aqueous species Zn(N2H4)(H2O)5²⁺, octahedral, singlet, ligand bound by 1 amine N; ligand, in any protonation state: hydrazine by B3LYP-D4/C-PCM with 12 explicit outer waters → average distance from zinc to the coordinated amino nitrogen 2.114 Å, mean Zn–O(water) bond distance 2.173 Å, number of solute–H···OH₂ hydrogen bonds to the outer waters 11, hydrogen-bond number NHB (donor: outer waters, acceptor: solute) 3